outward diffusion of S at the Al-terminated γ-TiAl(110) surface, indices of the four-atom cell, 1.5 S atoms/nm², from its most stable site 2.15 to 5 Å deep to that up to 2.15 Å deep by r²SCAN+rVV10 + harmonic transition-state theory on rescaled rev-vdW-DF2 geometries and vibrations (remark: not checked against measurements; the slab may have a lower magnetic state; metastable, as a structure with a displaced host atom lies lower) → log₁₀(k/s⁻¹) at 200 °C -6.6, log₁₀(k/s⁻¹) at 300 °C -3.2, log₁₀(k/s⁻¹) at 400 °C -0.8
N diffusion into the Ru(10-10) surface, 4.3 at./nm² of adsorbed N (3 per simulation cell), surface-to-subsurface migration of the weakest-bound atom between its most stable sites, final depth up to 2.15 Å, others as surface spectators by BEEF-vdW + harmonic transition-state theory on rescaled rev-vdW-DF2 geometries and vibrations (remark: not checked against measurements) → log₁₀(k/s⁻¹) at 200 °C -3.5, log₁₀(k/s⁻¹) at 300 °C -0.6, log₁₀(k/s⁻¹) at 400 °C 1.4
N diffusion into the Mo(111) surface, 5.8 at./nm² of adsorbed N (3 per simulation cell), surface-to-subsurface migration of the weakest-bound atom between its most stable sites, final depth up to 2.15 Å, others as surface spectators by BEEF-vdW + harmonic transition-state theory on rescaled rev-vdW-DF2 geometries and vibrations (remark: not checked against measurements) → log₁₀(k/s⁻¹) at 200 °C -15.7, log₁₀(k/s⁻¹) at 300 °C -10.8, log₁₀(k/s⁻¹) at 400 °C -7.3
outward hopping of O atoms at the NiSi(010) surface with Ni/Si termination, cell axes ordered b < a < c, 5.2 atoms/nm² of O (3 per cell), weakest-bound adatom, from the most stable site no deeper than 2.15 Å out to the most stable surface site, remaining adatoms on the surface by BEEF-vdW + harmonic transition-state theory on rescaled rev-vdW-DF2 geometries and vibrations (remark: not checked against measurements; a whole plane shifted sideways, so it may depend on the slab's size; metastable, as a structure with a displaced host atom lies lower; a lower route may have been missed) → log₁₀(k/s⁻¹) at 200 °C 9.9, log₁₀(k/s⁻¹) at 300 °C 10.5, log₁₀(k/s⁻¹) at 400 °C 10.9
fluorine ingress at the Co/Si-terminated (110) face of CoSi2, F coverage 4.9 nm⁻² (4 per cell), least strongly bound atom, lowest-energy subsurface site at depth ≤ 2.15 Å → lowest-energy site at depth 2.15–4.3 Å, others stay on the surface by RPBE + harmonic transition-state theory on rescaled rev-vdW-DF2 geometries and vibrations (remark: not checked against measurements; metastable, as a structure with a displaced host atom lies over 1 eV lower) → log₁₀(k/s⁻¹) at 200 °C 8.2, log₁₀(k/s⁻¹) at 300 °C 9.1, log₁₀(k/s⁻¹) at 400 °C 9.7
Si52N56H16 model of Si-rich a-SiN:H with 13% hydrogen content, reaction Si-Si + H2 → Si-H + H-Si of one molecule with one Si-Si bond, at one 2.37 Å bond picked as typical, with the attacked Si bonded to 2 N and 2 Si, and the leaving Si to 1 H, 2 N and 1 Si at angles of 100°, 114° and 119° to the bond by transition-state theory on r²SCAN+rVV10 (remark: not checked against measurements; the glass is a bond-switching model; other bonds change too; may be several orders of magnitude too high; the highest of 2 saddles; a higher saddle may lie on the way; no tunnelling or back reaction) → base-10 logarithm of the unimolecular rate constant in s⁻¹ for reaction of the pre-reactive complex at 25 °C -36.9, reaction rate per bond at 25 °C in equilibrium with a gas reservoir at 1 bar (log10 of the value in s⁻¹) -40.2
H diffusion in Rh toward the stepped (211) surface, weakest-bound H, 9.9/nm² coverage (7 per cell), rest still adsorbed on the surface, transfer from the most stable site 0–2.15 Å deep up to the most stable surface site, no tunneling correction by RPBE + harmonic transition-state theory on rescaled rev-vdW-DF2 geometries and vibrations (remark: not checked against measurements; the saddle leads to a state with another adatom moved) → log₁₀(k/s⁻¹) at 200 °C 10.5, log₁₀(k/s⁻¹) at 300 °C 10.9, log₁₀(k/s⁻¹) at 400 °C 11.2
inward transport of atomic nitrogen at the PtSi (011) facet terminated by silicon, with b < a < c, N loading of 1.3 atoms/nm², from the most stable site in the first 2.37 Å beneath the surface to the most stable site 2.37–4.73 Å beneath it by r²SCAN+rVV10 + harmonic transition-state theory on rescaled rev-vdW-DF2 geometries and vibrations (remark: not checked against measurements; a whole plane shifted sideways, so it may depend on the slab's size) → log₁₀(k/s⁻¹) at 200 °C -2.4, log₁₀(k/s⁻¹) at 300 °C 0.3, log₁₀(k/s⁻¹) at 400 °C 2.3
glassy MgSiO3, reaction Mg-O + NH3 → Mg-NH2 + H-O of one molecule with one Mg-O bond, attack at Mg in 4-fold O coordination, breaking a typical 1.96 Å bond to O, which has 1 Si and 3 Mg nearest neighbors and bond angles of 90°, 95° and 156° with that bond by transition-state theory on r²SCAN+rVV10 (remark: not checked against measurements; a learned potential made the glass; other bonds change too; may be several orders of magnitude too high; the search is unsure in glasses with a metal; the attacked bond doesn't fully break; no tunnelling or back reaction) → base-10 logarithm of the unimolecular rate constant in s⁻¹ for reaction of the pre-reactive complex at 25 °C -8.6, reaction rate per bond at 25 °C in equilibrium with a gas reservoir at 1 bar (log10 of the value in s⁻¹) -31.3
H-containing amorphous SiOCN (11 at.% H, simulated as Si40O40N18C10H14), reaction Si-C + H2S → Si-SH + H-C of one molecule with one Si-C bond, one 1.98 Å Si–C bond selected for low transition-state and low product energies, attacked Si with 2 O, 1 N and 1 C neighbours, leaving C with 2 H and 2 Si neighbours at 97°, 109° and 140° to the bond by transition-state theory on r²SCAN+rVV10 (remark: not checked against measurements; the glass is a bond-switching model; may be several orders of magnitude too high; no tunnelling or back reaction) → base-10 logarithm of the unimolecular rate constant in s⁻¹ for reaction of the pre-reactive complex at 25 °C -4.2
F diffusion into the Pd(111) surface, 1.7 F·nm⁻², most stable surface site → most stable 2.15–4.3 Å subsurface site by BEEF-vdW + harmonic transition-state theory on rescaled rev-vdW-DF2 geometries and vibrations (remark: not checked against measurements; the saddle leads to a state with a displaced host atom) → log₁₀(k/s⁻¹) at 200 °C -21.6, log₁₀(k/s⁻¹) at 300 °C -15.7, log₁₀(k/s⁻¹) at 400 °C -11.6
amorphous LaAlO3, reaction Al-O + H2O → Al-OH + H-O of one molecule with one Al-O bond, at one 1.73 Å bond picked as typical, with the attacked Al bonded to 4 O, and the leaving O to 2 Al and 2 La at angles of 84°, 118° and 131° to the bond by transition-state theory on r²SCAN+rVV10 (remark: not checked against measurements; a learned potential made the glass; other bonds change too; may be several orders of magnitude too high; the search is unsure in glasses with a metal; includes the molecule's move from another atom, where it may react more easily; the attacked bond doesn't fully break; no tunnelling or back reaction) → base-10 logarithm of the unimolecular rate constant in s⁻¹ for reaction of the pre-reactive complex at 25 °C -11.9